Within PBEsol, an In5N2P2As(100) slab (I-4m2) (film 5.9 angstroms in thickness) is found to have an average nearest-neighbor distance ⟨d_NN⟩ of 2.309 Å, a film thickness t from the outermost nuclear positions of 4.890 Å and a minimum atomic pair distance r_min of 2.147 Å.
Fe2As (P-62m) was studied in PET-OMat-S (machine-learned potential), where its E_f equals -0.04 eV/atom.
A (110) film of TaC (about 10 Å thick, with V for the outermost Ta) was studied in PW91, where its computed band-gap energy equals 0.00 eV.
As substituting for Ge (As_Ge) (next to 4 Si) in SnSi2Ge3 (P3m1) (substituted fraction x = 1/12) was studied in PBEsol (remark: doubtful: it includes the strain energy of another functional's geometry), where its substitutional energy equals 0.45 eV.